Simulation summary

Crystal & Space group & Functional & Result \\
\hline
tetragonal HfV$_{4}$Mn$_{5}$ & P4/mmm, #123 & DFT (r2SCAN) & Hf 5d PDOS per atom integrated over occupied states 3.3; band center ε_5d − E$_{F}$ of occupied Hf states -1.99 eV; V 3d PDOS per atom integrated over occupied states 3.9; band center ε_3d − E$_{F}$ of occupied V states -1.81 eV; Mn 3d PDOS per atom integrated over occupied states 5.8; band center ε_3d − E$_{F}$ of occupied Mn states -2.45 eV \\
monoclinic La$_{6}$Ir$_{3}$As & P2$_{1}$/m, #11 & DFT (r2SCAN) & As 4s PDOS per atom integrated over occupied states 1.6; band center ε_4s − E$_{F}$ of occupied As states -10.42 eV; As 4p PDOS per atom integrated over occupied states 3.8; band center ε_4p − E$_{F}$ of occupied As states -2.43 eV \\
tetragonal Hf$_{4}$ZrMnSb$_{2}$ & I4/mcm, #140 & DFT (r2SCAN) & Sb 5s PDOS per atom integrated over occupied states 1.4; band center ε_5s − E$_{F}$ of occupied Sb states -10.50 eV; Sb 5p PDOS per atom integrated over occupied states 3.6; band center ε_5p − E$_{F}$ of occupied Sb states -3.88 eV \\
C5H5CuN4 & Pca21 & r2SCAN+rVV10 & Cu 3d PDOS per atom integrated over occupied states 9.6; mean energy of the filled copper 3d states measured from the valence band edge -1.11 eV; C 2p PDOS per atom integrated over occupied states 2.4; mean energy of the filled carbon 2p states measured from the valence band edge -5.76 eV; N 2p PDOS per atom integrated over occupied states 3.6; mean energy of the filled nitrogen 2p states measured from the valence band edge -5.43 eV \\
tetragonal Sc$_{2}$GaGe$_{2}$ & P4/mbm, #127 & DFT (r2SCAN) & Ge 4s PDOS per atom integrated over occupied states 1.3; band center ε_4s − E$_{F}$ of occupied Ge states -9.35 eV; Ge 4p PDOS per atom integrated over occupied states 3.0; band center ε_4p − E$_{F}$ of occupied Ge states -3.63 eV \\
triclinic C$_{14}$H$_{15}$O$_{22}$S$_{4}$Sc$_{3}$ & P$\bar{1}$, #2 & r2SCAN+rVV10 & O 2p PDOS per atom integrated over occupied states 4.9; mean energy of the filled oxygen 2p states measured from the valence band edge -2.92 eV; S 3p PDOS per atom integrated over occupied states 1.5; mean energy of the filled sulfur 3p states measured from the valence band edge -6.60 eV \\
monoclinic C$_{6}$H$_{8}$AgBrN$_{2}$ & P2$_{1}$/c, #14 & r2SCAN+rVV10 & H 1s PDOS per atom integrated over occupied states 0.6; mean energy of the filled hydrogen 1s states measured from the valence band edge -6.44 eV; Br 4p PDOS per atom integrated over occupied states 5.6; mean energy of the filled bromine 4p states measured from the valence band edge -1.68 eV \\
orthorhombic CuNiMnS$_{4}$ & Imma, #74 & DFT (r2SCAN) & S 3p PDOS per atom integrated over occupied states 4.7; band center ε_3p − E$_{F}$ of occupied S states -4.02 eV \\
hexagonal La$_{2}$AgAl$_{3}$ & P6$_{3}$/mmc, #194 & DFT (r2SCAN) & Al 3p PDOS per atom integrated over occupied states 2.1; band center ε_3p − E$_{F}$ of occupied Al states -2.47 eV \\
trigonal BiPd$_{2}$Se$_{3}$ & P$\bar{3}$m1, #164 & DFT (r2SCAN) & Se 4p PDOS per atom integrated over occupied states 4.4; band center ε_4p − E$_{F}$ of occupied Se states -3.52 eV \\
orthorhombic CsNpSbO$_{6}$ & Imma, #74 & r2SCAN+U & Cs 5p PDOS per atom integrated over occupied states 6.0; mean energy of the filled cesium 5p states measured from the valence band edge -6.40 eV; Np 6d PDOS per atom integrated over occupied states 1.7; mean energy of the filled neptunium 6d states measured from the valence band edge -3.36 eV; Np 5f PDOS per atom integrated over occupied states 3.5; mean energy of the filled neptunium 5f states measured from the valence band edge -1.58 eV \\
tetragonal Sc$_{4}$ZrIn$_{3}$ & I4/mmm, #139 & DFT (r2SCAN) & Sc 3d PDOS per atom integrated over occupied states 1.8; band center ε_3d − E$_{F}$ of occupied Sc states -1.30 eV; Zr 4d PDOS per atom integrated over occupied states 3.3; band center ε_4d − E$_{F}$ of occupied Zr states -1.00 eV; In 5s PDOS per atom integrated over occupied states 1.2; band center ε_5s − E$_{F}$ of occupied In states -5.93 eV \\
monoclinic C$_{15}$H$_{21}$BrO$_{2}$ & P2$_{1}$, #4 & r2SCAN+rVV10 & Br 4p PDOS per atom integrated over occupied states 5.0; mean energy of the filled bromine 4p states measured from the valence band edge -2.11 eV \\
tetragonal CaLa$_{2}$Rh$_{4}$Sn$_{3}$ & P$\bar{4}$m2, #115 & DFT (r2SCAN) & Sn 5s PDOS per atom integrated over occupied states 1.4; band center ε_5s − E$_{F}$ of occupied Sn states -7.92 eV; Sn 5p PDOS per atom integrated over occupied states 2.8; band center ε_5p − E$_{F}$ of occupied Sn states -2.88 eV \\
MgZr5Ir6 & Immm & DFT (r2SCAN) & Zr 4d PDOS per atom integrated over occupied states 3.0; band center ε_4d − E$_{F}$ of occupied Zr states -3.38 eV; Ir 5d PDOS per atom integrated over occupied states 8.0; band center ε_5d − E$_{F}$ of occupied Ir states -3.36 eV \\
Rb2KPbBr6 & P21/c & r2SCAN+rVV10 & Rb 4p PDOS per atom integrated over occupied states 6.0; mean energy of the filled rubidium 4p states measured from the valence band edge -9.59 eV; K 3p PDOS per atom integrated over occupied states 6.0; mean energy of the filled potassium 3p states measured from the valence band edge -12.38 eV; Pb 6s PDOS per atom integrated over occupied states 1.7; mean energy of the filled lead 6s states measured from the valence band edge -7.00 eV \\
ScIn2I5 & Cm & r2SCAN+rVV10 & Sc 3d PDOS per atom integrated over occupied states 1.6; In 5s PDOS per atom integrated over occupied states 1.9; mean energy of the filled indium 5s states measured from the valence band edge -2.78 eV; In 5p PDOS per atom integrated over occupied states 1.0; I 5p PDOS per atom integrated over occupied states 5.3; mean energy of the filled iodine 5p states measured from the valence band edge -1.95 eV \\
hexagonal CeAuGe & P6$_{3}$mc, #186 & DFT (r2SCAN) & Ge 4s PDOS per atom integrated over occupied states 1.4; band center ε_4s − E$_{F}$ of occupied Ge states -8.89 eV; Ge 4p PDOS per atom integrated over occupied states 3.2; band center ε_4p − E$_{F}$ of occupied Ge states -2.73 eV \\
tetragonal Y$_{2}$Cu$_{3}$ZnAl$_{4}$ & P$\bar{4}$m2, #115 & DFT (r2SCAN) & Al 3p PDOS per atom integrated over occupied states 2.6; band center ε_3p − E$_{F}$ of occupied Al states -2.76 eV \\
rhombohedral CaMg$_{2}$Zn$_{2}$In$_{2}$ & R$\bar{3}$m, #166 & DFT (r2SCAN) & Zn 3d PDOS per atom integrated over occupied states 10; band center ε_3d − E$_{F}$ of occupied Zn states -7.62 eV; In 5s PDOS per atom integrated over occupied states 1.6; band center ε_5s − E$_{F}$ of occupied In states -6.06 eV; In 5p PDOS per atom integrated over occupied states 3.9; band center ε_5p − E$_{F}$ of occupied In states -2.29 eV \\
orthorhombic Mg$_{2}$GaAl$_{2}$ & Cmmm, #65 & DFT (r2SCAN) & Ga 4s PDOS per atom integrated over occupied states 1.4; band center ε_4s − E$_{F}$ of occupied Ga states -5.86 eV; Ga 4p PDOS per atom integrated over occupied states 2.7; band center ε_4p − E$_{F}$ of occupied Ga states -3.16 eV; Al 3p PDOS per atom integrated over occupied states 2.6; band center ε_3p − E$_{F}$ of occupied Al states -3.60 eV \\
hexagonal YMn6Ga2Sn4 & P6/mmm, #191 & DFT (r2SCAN) & Y 4d PDOS per atom integrated over occupied states 2.3; band center ε_4d − E$_{F}$ of occupied Y states -2.33 eV; Mn 3d PDOS per atom integrated over occupied states 5.6; band center ε_3d − E$_{F}$ of occupied Mn states -2.91 eV; Ga 4s PDOS per atom integrated over occupied states 1.3; band center ε_4s − E$_{F}$ of occupied Ga states -6.91 eV \\
orthorhombic Ca$_{2}$YIn$_{2}$ & Pnma, #62 & DFT (r2SCAN) & Y 4d PDOS per atom integrated over occupied states 2.0; band center ε_4d − E$_{F}$ of occupied Y states -1.64 eV; In 5s PDOS per atom integrated over occupied states 1.4; band center ε_5s − E$_{F}$ of occupied In states -5.40 eV; In 5p PDOS per atom integrated over occupied states 2.9; band center ε_5p − E$_{F}$ of occupied In states -1.51 eV \\
tetragonal Mg$_{2}$GeSe$_{4}$ & I$\bar{4}$2m, #121 & r2SCAN+rVV10 & Ge 4s PDOS per atom integrated over occupied states 1.3; mean energy of the filled germanium 4s states measured from the valence band edge -9.14 eV; Ge 4p PDOS per atom integrated over occupied states 2.3; Se 4p PDOS per atom integrated over occupied states 4.9; mean energy of the filled selenium 4p states measured from the valence band edge -1.71 eV \\